First-principles data

Within r2SCAN+rVV10, TiNb2SnH2 (Ama2) is found to have an E_f of -0.40 eV per atom.